[r2SCAN+rVV10] Si(001)-(2×1):H surface (termination intact outside the sites involved), gain peak (mostly the symmetric Sn-H stretch of SnH3 bonded to Ge) in the infrared difference spectrum (after less before, reacting groups only, field normal to the surface, 20 cm-1 line width) of the step SnH4(g) → SnH3* + H* (at the two atoms of one dimer (bare Ge and bare Ge)), slab model with a cell area of 2.4 nm² (remark: not checked against measurements; this method's intensities are noisy on Si and Ge, and weak ones by twofold or more; the product may have lower forms): IR band strength gained per cell, quoted for a single line with the same peak height = 56 km/mol